Calculated properties

NaSbSeTe in R3m, No. 160 by PBE+D3(BJ) (remark: doubtful: it includes the strain energy of another functional's geometry) -> formation energy -0.56 eV/atom
Li2MnN2 in P-3m1, No. 164, C substituting for N (C(N)), 12.5% C by PBEsol -> computed electronic gap between occupied and empty levels 0.000 eV
NbSSe in P-6m2 by LDA (remark: doubtful) -> near-Fermi-level density of states (DOS, window half-width ≈ 0.4 eV) 0.691 states/eV per atom
4H-ZnS in P63mc, Ga substituting for Zn (site 1 of 2), 1 in 16 by r²SCAN+rVV10 (remark: doubtful: it includes the strain energy of another functional's geometry) -> substitution energy E_sub 1.95 eV
RuOs in C2/m, No. 12 by PBE -> mean separation ⟨d⟩ between osmium and its 12 closest neighbors 2.706 Å, mean separation ⟨d⟩ between ruthenium and its 12 closest neighbors 2.708 Å
MoSe2, vanadium substituting for Mo in a sheet, 8.33% V by r2SCAN -> electron work function 5.59 eV
Ga8Se7S in Cm by HSE06@PBE -> computed minimum direct band gap 1.575 eV
SrPbTi2O6 in Pmm2 by r2SCAN -> computed widest gap in the density of states around E_F 2.470 eV, computed electronic gap between occupied and empty levels 2.470 eV [measured: Pb0.5Sr0.5TiO3 (alloy): optical gap 3.55 eV (film)]
Heusler MnCo2Sb in Fm-3m, (110) surface, 4.2 Å film by r²SCAN+rVV10 (remark: doubtful: it includes the strain energy of another functional's geometry) -> surface formation energy 1.90 J m⁻²
NbSnS2 in P63/mmc, No. 194 by WC -> near-Fermi-level density of states (DOS, window half-width ≈ 0.4 eV) 0.337 states/eV per atom
AlB2-type ZrB2, C substituting for B (C(B)), 1 in 16 by optB88-vdW -> near-Fermi-level density of states (DOS, window half-width ≈ 0.4 eV) 0.145 states/eV per atom
ThAl4C4 in I4/m, No. 87 by r2SCAN -> length of lattice vector a 8.223 Å, unit-cell edge length c 3.333 Å